Relaxed structures from a DFT study of Cd on Zn's site at the Te core of the 30° Shockley partial in ZnTe (F-43m)

They can include metastable forms and reference structures, such as a clean host or a free molecule. Learned potentials proposed many of the starting structures, and made any amorphous part.

The host after the guest has left (288 Te and 288 Zn atoms), relaxed in r2SCAN:
576
Lattice="23.1802 -21.2111 1.0321 21.8721 21.2111 -1.1864 0 0 17.2967" pbc="T T T"
Zn 14.387 10.983 -0.456
Zn 29.392 11.08 -0.516
Te 29.396 13.702 -0.474
Te 16.922 6.578 -0.396
Zn 19.415 7.467 -0.352
Zn 26.924 7.533 -0.406
Te 19.409 10.122 -0.382
Te 26.909 10.167 -0.424
Zn 21.905 11.017 -0.373
Te 14.417 13.654 -0.445
Zn 16.93 14.527 -0.365
Zn 24.425 14.569 -0.375
Zn 24.511 3.982 -0.264
Te 24.45 6.623 -0.347
Te 21.926 13.666 -0.348
Te 24.47 17.213 -0.301
Zn 19.509 18.086 -0.259
Zn 22.239 0.438 -0.061
Zn 29.674 0.511 -0.065
Te 19.782 -0.458 -0.038
Te 27.246 -0.448 -0.047
Te 24.947 -3.972 0.129
Zn 19.913 -3.099 0.127
Zn 14.743 0.355 0.057
Te 17.448 -3.993 0.204
Zn 27.436 -3.1 0.155
Te 32.586 -3.914 0.28
Te 15.027 -7.54 0.382
Zn 32.568 -6.611 0.371
Zn 12.508 -3.099 0.446
Zn 10.025 -6.63 0.612
Te 10.023 -4.018 0.706
Te 40.169 -4.024 0.745
Zn 35.125 -3.143 0.651
Zn 5.103 -3.087 0.83
Te 35.362 -0.452 0.947
Te 42.821 -0.466 0.906
Te 5.192 -0.435 0.942
Zn 40.362 0.446 0.96
Zn 2.74 0.462 1.028
Zn 10.336 0.342 1.063
Te 40.549 3.089 1.18
Zn 5.503 3.987 1.262
Zn 35.69 4.102 1.335
Te 10.592 3.015 1.409
Te 35.677 6.709 1.412
Zn 33.173 0.736 1.545
Zn 8.097 7.48 1.453
Te 33.18 3.293 1.601
Zn 30.652 7.595 1.617
Te 30.651 10.211 1.631
Zn 13.144 3.833 1.691
Te 13.128 6.53 1.655
Te 15.642 10.1 1.716
Zn 25.654 11.047 1.746
Zn 28.16 14.594 1.704
Zn 28.223 4.026 1.826
Te 20.696 6.604 1.82
Te 28.191 6.656 1.752
Zn 15.63 7.428 1.751
Zn 23.18 7.499 1.813
Te 23.165 10.143 1.787
Zn 18.145 10.988 1.776
Te 18.175 13.648 1.797
Te 25.665 13.686 1.776
Zn 20.681 14.542 1.819
Te 18.281 3.061 1.873
Te 25.781 3.091 1.909
Zn 20.757 3.954 1.902
Te 20.737 17.194 1.893
Zn 23.246 18.105 1.875
Te 23.512 -0.45 2.118
Te 30.974 -0.436 2.125
Zn 18.502 0.416 2.106
Zn 25.969 0.454 2.094
Te 16.061 -0.476 2.211
Te 26.146 -18.1 2.272
Zn 21.182 -17.212 2.309
Te 21.187 -3.979 2.297
Te 28.739 -3.962 2.342
Zn 23.664 -3.095 2.276
Te 21.25 -14.568 2.39
Te 28.747 -14.566 2.387
Zn 23.756 -13.677 2.366
Te 23.777 -11.027 2.396
Zn 18.789 -10.141 2.442
Zn 26.28 -10.15 2.408
Te 18.762 -7.507 2.431
Te 26.274 -7.493 2.382
Zn 21.247 -6.621 2.374
Zn 28.776 -6.63 2.429
Zn 16.173 -3.112 2.362
Zn 31.246 -3.116 2.391
Zn 16.312 -13.655 2.484
Te 31.297 -11.056 2.491
Te 16.298 -11.033 2.528
Zn 33.808 -10.194 2.602
Te 33.825 -7.509 2.557
Zn 13.777 -6.657 2.553
Te 13.736 -4.055 2.568
Zn 11.282 -10.134 2.694
Te 11.275 -7.519 2.749
Zn 36.346 -6.677 2.743
Te 36.397 -4.002 2.816
Zn 8.822 -3.08 2.897
Zn 38.934 -3.135 2.911
Te 6.317 -3.987 2.972
Te 8.882 -0.454 3.11
Te 39.092 -0.471 3.106
Zn 44.078 0.45 3.08
Zn 6.455 0.456 3.109
Zn 36.665 0.505 3.133
Te 1.487 -0.449 3.179
Te 6.745 3.102 3.424
Zn 39.355 4.01 3.358
Te 36.847 3.125 3.469
Zn 9.322 3.901 3.553
Te 9.342 6.582 3.625
Zn 34.427 7.585 3.597
Zn 31.884 4.137 3.783
Te 31.923 6.739 3.763
Zn 11.865 7.429 3.793
Te 11.879 10.114 3.75
Zn 29.391 11.079 3.808
Te 14.484 3.004 3.915
Te 16.922 6.578 3.929
Zn 26.924 7.533 3.918
Te 19.409 10.122 3.942
Te 26.909 10.167 3.9
Zn 14.387 10.983 3.868
Te 14.417 13.654 3.879
Te 29.396 13.702 3.85
Zn 24.425 14.569 3.949
Te 29.488 3.129 3.994
Zn 16.965 3.916 4.007
Te 24.45 6.623 3.978
Zn 19.415 7.467 3.973
Zn 21.905 11.017 3.951
Te 21.926 13.666 3.976
Zn 16.93 14.527 3.959
Te 24.47 17.213 4.023
Te 12.386 -0.611 4.135
Te 22.045 3.079 4.081
Zn 24.51 3.982 4.061
Zn 19.509 18.086 4.065
Te 19.783 -0.459 4.286
Te 27.246 -0.448 4.277
Zn 22.239 0.438 4.263
Zn 29.674 0.511 4.26
Zn 24.915 -17.211 4.441
Zn 14.743 0.357 4.382
Te 22.399 -18.112 4.46
Te 24.992 -14.56 4.523
Zn 27.507 -13.683 4.549
Te 22.51 -7.501 4.539
Zn 25.002 -6.624 4.535
Te 17.447 -3.993 4.528
Te 24.947 -3.972 4.453
Zn 19.912 -3.1 4.451
Zn 27.436 -3.1 4.479
Te 17.524 -14.569 4.631
Zn 20.023 -13.674 4.562
Te 20.031 -11.033 4.597
Te 27.536 -11.023 4.575
Zn 30.05 -10.162 4.641
Zn 22.527 -10.147 4.56
Te 30.058 -7.487 4.606
Zn 17.501 -6.624 4.597
Te 32.586 -3.914 4.604
Zn 15.047 -10.158 4.703
Te 15.027 -7.541 4.705
Zn 32.568 -6.611 4.695
Te 12.54 -11.01 4.836
Zn 12.509 -3.099 4.774
Zn 10.025 -6.63 4.936
Te 10.023 -4.019 5.03
Zn 35.125 -3.143 4.975
Te 40.169 -4.024 5.069
Zn 5.103 -3.087 5.154
Te 42.821 -0.466 5.23
Te 35.362 -0.452 5.271
Te 5.191 -0.436 5.266
Zn 40.362 0.446 5.284
Zn 10.335 0.343 5.389
Zn 2.74 0.463 5.352
Te 40.549 3.089 5.504
Zn 5.503 3.987 5.587
Te 10.592 3.015 5.733
Zn 35.69 4.102 5.659
Te 35.677 6.709 5.736
Zn 8.097 7.479 5.778
Zn 33.173 0.736 5.869
Te 33.18 3.293 5.925
Zn 30.652 7.595 5.941
Zn 13.144 3.833 6.015
Te 13.128 6.53 5.98
Te 15.642 10.1 6.04
Te 30.652 10.211 5.955
Zn 28.16 14.594 6.029
Te 20.696 6.604 6.144
Te 28.191 6.656 6.076
Zn 15.63 7.428 6.075
Zn 23.18 7.498 6.137
Te 23.164 10.143 6.111
Zn 18.145 10.988 6.1
Zn 25.654 11.047 6.07
Te 18.175 13.648 6.122
Te 25.665 13.685 6.1
Zn 20.681 14.542 6.143
Te 18.28 3.061 6.197
Te 25.781 3.091 6.233
Zn 20.757 3.954 6.227
Zn 28.223 4.026 6.15
Te 20.737 17.194 6.217
Zn 23.246 18.105 6.199
Te 23.512 -0.45 6.442
Te 30.974 -0.436 6.449
Zn 18.503 0.415 6.43
Zn 25.97 0.454 6.418
Te 16.062 -0.476 6.535
Te 26.146 -18.1 6.596
Zn 21.182 -17.212 6.633
Te 21.187 -3.979 6.621
Zn 23.664 -3.095 6.6
Te 21.25 -14.568 6.714
Te 28.747 -14.566 6.711
Zn 23.756 -13.677 6.69
Te 23.777 -11.027 6.72
Zn 26.28 -10.15 6.732
Te 26.274 -7.493 6.706
Zn 21.247 -6.621 6.699
Te 28.739 -3.962 6.666
Zn 16.173 -3.112 6.687
Zn 31.246 -3.116 6.715
Zn 16.312 -13.655 6.808
Te 31.297 -11.056 6.815
Zn 18.789 -10.141 6.767
Te 18.762 -7.507 6.755
Zn 28.776 -6.63 6.753
Te 16.298 -11.034 6.852
Zn 33.808 -10.194 6.926
Te 33.825 -7.509 6.881
Zn 13.778 -6.66 6.877
Te 13.738 -4.058 6.893
Zn 11.282 -10.134 7.018
Te 11.275 -7.519 7.074
Zn 36.346 -6.677 7.067
Te 36.397 -4.002 7.14
Zn 8.822 -3.08 7.221
Zn 38.934 -3.135 7.236
Te 6.317 -3.987 7.296
Te 8.881 -0.454 7.435
Te 39.092 -0.471 7.43
Zn 6.454 0.454 7.433
Zn 44.078 0.45 7.404
Te 1.487 -0.449 7.503
Zn 36.665 0.505 7.457
Te 6.745 3.101 7.748
Zn 39.355 4.009 7.682
Te 36.847 3.125 7.793
Zn 9.322 3.9 7.877
Zn 34.427 7.585 7.921
Te 9.342 6.582 7.95
Zn 31.884 4.137 8.107
Te 31.923 6.739 8.087
Zn 11.865 7.428 8.118
Te 11.878 10.114 8.075
Zn 29.392 11.079 8.132
Te 14.483 3.001 8.239
Zn 26.924 7.533 8.242
Te 26.909 10.167 8.225
Zn 14.387 10.983 8.192
Te 14.417 13.654 8.203
Te 29.396 13.702 8.174
Te 29.488 3.129 8.318
Zn 16.963 3.915 8.331
Te 16.921 6.577 8.253
Te 24.45 6.623 8.302
Zn 19.415 7.467 8.297
Te 19.409 10.122 8.267
Zn 21.905 11.016 8.275
Te 21.926 13.665 8.3
Zn 16.93 14.527 8.284
Zn 24.425 14.569 8.273
Te 24.47 17.212 8.348
Te 22.046 3.079 8.406
Zn 24.511 3.982 8.385
Zn 19.509 18.086 8.389
Te 12.385 -0.614 8.455
Te 19.784 -0.459 8.61
Te 27.246 -0.448 8.601
Zn 22.24 0.438 8.588
Zn 29.674 0.511 8.584
Zn 14.741 0.354 8.706
Te 22.399 -18.112 8.784
Zn 24.915 -17.211 8.765
Te 24.992 -14.56 8.847
Te 24.947 -3.972 8.777
Zn 19.913 -3.099 8.776
Zn 27.436 -3.1 8.803
Zn 20.023 -13.674 8.886
Zn 27.507 -13.683 8.873
Te 20.031 -11.033 8.921
Te 27.536 -11.023 8.899
Zn 22.527 -10.147 8.884
Te 22.51 -7.501 8.863
Te 30.058 -7.487 8.931
Zn 17.502 -6.624 8.922
Zn 25.002 -6.624 8.859
Te 17.448 -3.993 8.853
Te 32.586 -3.914 8.929
Te 17.524 -14.569 8.955
Zn 15.047 -10.159 9.028
Zn 30.05 -10.162 8.965
Te 15.028 -7.542 9.03
Zn 32.568 -6.611 9.019
Zn 12.509 -3.101 9.097
Te 12.54 -11.01 9.16
Zn 10.025 -6.631 9.26
Zn 35.125 -3.143 9.299
Te 10.023 -4.019 9.354
Te 40.169 -4.024 9.394
Zn 5.103 -3.087 9.478
Te 35.362 -0.452 9.595
Te 42.821 -0.466 9.554
Te 5.191 -0.436 9.59
Zn 40.362 0.446 9.609
Zn 10.337 0.341 9.714
Zn 2.739 0.463 9.677
Te 40.549 3.089 9.829
Zn 5.503 3.987 9.911
Zn 35.69 4.102 9.983
Te 10.592 3.014 10.057
Te 35.677 6.709 10.06
Zn 8.097 7.479 10.102
Zn 33.172 0.736 10.193
Te 33.18 3.293 10.25
Zn 13.144 3.832 10.34
Te 13.128 6.529 10.304
Zn 30.652 7.595 10.265
Te 30.652 10.211 10.279
Te 28.191 6.656 10.4
Zn 15.63 7.427 10.399
Te 15.642 10.1 10.365
Te 23.164 10.143 10.435
Zn 18.145 10.988 10.424
Zn 25.654 11.047 10.395
Te 18.175 13.648 10.446
Te 25.665 13.685 10.424
Zn 28.16 14.594 10.353
Te 18.28 3.061 10.521
Zn 28.223 4.026 10.474
Te 20.696 6.604 10.468
Zn 23.18 7.498 10.461
Zn 20.681 14.542 10.467
Te 20.737 17.194 10.542
Zn 23.246 18.105 10.524
Te 25.781 3.091 10.557
Zn 20.757 3.954 10.55
Zn 25.97 0.454 10.743
Te 23.513 -0.45 10.766
Te 30.974 -0.436 10.773
Zn 18.503 0.416 10.754
Te 26.146 -18.1 10.921
Te 21.187 -3.979 10.946
Zn 23.664 -3.095 10.925
Te 16.062 -0.476 10.859
Zn 21.182 -17.212 10.957
Te 21.25 -14.568 11.038
Te 28.747 -14.566 11.035
Zn 23.755 -13.677 11.014
Te 23.777 -11.027 11.044
Te 26.274 -7.493 11.03
Zn 21.247 -6.621 11.023
Te 28.738 -3.962 10.99
Zn 16.173 -3.111 11.011
Zn 31.246 -3.116 11.039
Zn 16.312 -13.655 11.132
Te 31.297 -11.056 11.139
Zn 18.789 -10.141 11.091
Zn 26.28 -10.15 11.057
Te 18.762 -7.507 11.08
Zn 28.776 -6.63 11.077
Te 16.299 -11.034 11.176
Te 33.825 -7.509 11.205
Zn 13.778 -6.66 11.2
Te 13.738 -4.057 11.217
Zn 33.808 -10.194 11.25
Zn 11.282 -10.134 11.342
Te 11.275 -7.519 11.398
Zn 36.346 -6.677 11.392
Te 36.397 -4.002 11.464
Zn 8.822 -3.08 11.545
Te 6.317 -3.987 11.62
Zn 38.934 -3.135 11.56
Zn 44.078 0.45 11.728
Te 8.881 -0.454 11.759
Te 39.092 -0.471 11.754
Te 1.487 -0.45 11.828
Zn 6.454 0.455 11.756
Zn 36.665 0.505 11.781
Zn 39.355 4.009 12.006
Te 6.745 3.101 12.072
Te 36.847 3.125 12.117
Zn 9.323 3.899 12.201
Zn 34.427 7.585 12.245
Te 9.342 6.581 12.274
Zn 31.884 4.137 12.431
Te 31.923 6.739 12.411
Zn 11.865 7.428 12.441
Te 11.879 10.114 12.399
Te 26.909 10.167 12.549
Zn 14.387 10.983 12.517
Zn 29.392 11.08 12.456
Te 14.417 13.654 12.528
Te 29.396 13.702 12.499
Te 14.484 3.002 12.564
Te 29.488 3.129 12.643
Te 16.922 6.578 12.577
Te 24.45 6.623 12.626
Zn 19.415 7.467 12.621
Zn 26.924 7.533 12.566
Te 19.409 10.122 12.591
Zn 21.905 11.017 12.599
Te 21.926 13.666 12.624
Zn 16.93 14.527 12.608
Zn 24.425 14.569 12.597
Te 22.046 3.079 12.73
Zn 16.964 3.915 12.656
Zn 24.51 3.982 12.709
Te 24.47 17.213 12.672
Zn 19.509 18.086 12.713
Te 12.386 -0.612 12.778
Te 19.783 -0.459 12.934
Te 27.246 -0.448 12.926
Zn 22.239 0.438 12.912
Zn 29.674 0.511 12.908
Zn 14.743 0.355 13.03
Te 22.399 -18.112 13.108
Zn 24.915 -17.211 13.089
Te 24.947 -3.972 13.102
Zn 19.913 -3.099 13.1
Zn 27.436 -3.099 13.127
Te 24.992 -14.56 13.171
Zn 20.023 -13.674 13.211
Zn 27.507 -13.683 13.197
Te 20.031 -11.033 13.246
Te 27.536 -11.023 13.223
Zn 22.527 -10.147 13.208
Te 22.51 -7.501 13.187
Zn 17.502 -6.624 13.246
Zn 25.002 -6.624 13.184
Te 17.448 -3.993 13.177
Te 17.524 -14.569 13.279
Zn 30.049 -10.162 13.289
Te 30.058 -7.487 13.255
Zn 32.568 -6.611 13.344
Te 32.585 -3.914 13.253
Zn 15.047 -10.158 13.352
Te 15.028 -7.541 13.354
Zn 12.509 -3.099 13.42
Te 12.541 -11.01 13.484
Zn 10.026 -6.63 13.585
Zn 35.125 -3.143 13.623
Te 10.023 -4.019 13.678
Te 40.169 -4.024 13.718
Zn 5.103 -3.087 13.802
Te 35.362 -0.452 13.92
Te 42.821 -0.466 13.879
Te 5.191 -0.436 13.914
Zn 40.362 0.446 13.933
Zn 10.339 0.341 14.038
Zn 2.74 0.463 14.001
Te 40.549 3.089 14.153
Zn 5.503 3.987 14.235
Zn 35.69 4.102 14.307
Te 10.592 3.015 14.381
Te 35.677 6.709 14.384
Zn 8.097 7.479 14.426
Zn 33.173 0.736 14.518
Te 33.18 3.294 14.574
Te 13.128 6.53 14.628
Zn 30.652 7.595 14.59
Te 30.652 10.211 14.603
Zn 13.144 3.832 14.664
Te 28.191 6.656 14.724
Zn 15.63 7.428 14.723
Te 15.642 10.1 14.689
Zn 18.145 10.988 14.749
Zn 25.654 11.047 14.719
Te 25.665 13.685 14.749
Zn 28.16 14.594 14.677
Te 18.281 3.062 14.846
Zn 28.223 4.026 14.798
Te 20.696 6.604 14.792
Zn 23.18 7.499 14.785
Te 23.165 10.143 14.76
Te 18.175 13.648 14.77
Zn 20.681 14.542 14.792
Zn 23.247 18.105 14.848
Te 25.781 3.091 14.881
Zn 20.757 3.954 14.875
Te 20.737 17.194 14.866
Te 23.512 -0.45 15.091
Te 30.974 -0.436 15.097
Zn 18.504 0.417 15.078
Zn 25.969 0.454 15.067
Te 26.146 -18.1 15.245
Zn 23.664 -3.095 15.249
Te 16.063 -0.476 15.183
Zn 21.182 -17.212 15.281
Zn 23.755 -13.677 15.338
Zn 21.247 -6.621 15.347
Te 21.187 -3.979 15.27
Te 28.739 -3.962 15.314
Zn 16.174 -3.112 15.335
Te 21.25 -14.568 15.362
Te 28.747 -14.566 15.359
Te 23.777 -11.027 15.369
Zn 18.789 -10.141 15.415
Zn 26.28 -10.15 15.381
Te 18.762 -7.507 15.404
Te 26.274 -7.493 15.354
Zn 28.776 -6.63 15.401
Zn 31.246 -3.115 15.364
Zn 16.312 -13.655 15.457
Te 31.297 -11.056 15.463
Te 16.298 -11.033 15.501
Te 33.825 -7.509 15.53
Zn 13.777 -6.659 15.524
Te 13.738 -4.056 15.54
Zn 33.808 -10.194 15.574
Zn 11.282 -10.134 15.667
Te 11.275 -7.519 15.722
Zn 36.346 -6.677 15.716
Te 36.397 -4.002 15.788
Te 6.317 -3.987 15.945
Zn 8.822 -3.081 15.869
Zn 38.934 -3.135 15.884
Te 8.881 -0.455 16.082
Te 39.092 -0.471 16.079
Zn 44.078 0.45 16.053
Zn 6.454 0.455 16.081
Zn 36.665 0.505 16.105
Te 1.487 -0.449 16.152
Zn 39.355 4.009 16.33
Te 6.746 3.101 16.396
Te 36.847 3.125 16.442
Zn 9.323 3.9 16.526
Te 9.342 6.582 16.598
Zn 34.427 7.586 16.569
Te 31.923 6.739 16.735
Te 11.879 10.114 16.723
Zn 31.884 4.137 16.755
Zn 11.865 7.428 16.765
Te 14.484 3.002 16.888
Te 29.488 3.129 16.967
Zn 16.964 3.916 16.98
Te 12.387 -0.612 17.104
Te 22.046 3.079 17.054
Te 22.399 -18.112 17.432
Zn 24.915 -17.211 17.413
Te 24.992 -14.56 17.495
Zn 20.023 -13.674 17.535
Zn 27.507 -13.683 17.521
Te 27.536 -11.023 17.547
Zn 22.527 -10.147 17.532
Te 22.51 -7.501 17.511
Zn 25.002 -6.624 17.508
Te 17.524 -14.569 17.603
Te 20.031 -11.033 17.57
Zn 30.049 -10.162 17.613
Te 30.058 -7.487 17.579
Zn 17.501 -6.624 17.57
Zn 15.047 -10.157 17.676
Te 12.541 -11.01 17.808
